Calculated properties

## Si dangling bond (backed by three O) with B in place of the Si near the interface of SiO2 on Si(001) (model 2), at a depth of 2.6 Å in amorphous SiO$_{2}$ from interface 1
r2SCAN results
remark: one site in one model; not checked against measurements
passivation reaction energy (negative if exothermic) exchanging atoms with α-rhombohedral B and Si (Fermi level at mid-gap of Si): -1.35 eV